First-principles data

formula; space group; system; theory; remark; result
CdAl4; R-3m, No. 166; (10-11) surface, 7.5 Å film; DFT (PBEsol); -; electronic density of states near the Fermi level (within about 0.2 eV) 0.389 states/eV per atom
TaSnS4; -; bismuth dopant on a tantalum site (Bi_Ta) in a sheet, 1 in 6; r2SCAN meta-GGA; doubtful; energy of substitution 2.16 eV
VAlBi; P3112, No. 151; (0001) surface, 7.2 Å film; DFT (PBE); -; surface energy per unit area 0.71 J/m²
HfPN3; Amm2, No. 38; germanium dopant on a phosphorus site (Ge_P), 1 in 6; r2SCAN meta-GGA; doubtful: the moment doesn't fit the electron count, so bands are partly filled on this k-mesh; "total spin moment m_s of the cell 0.630 μ_B; highest spin moment of any atom 0.044 μ_B"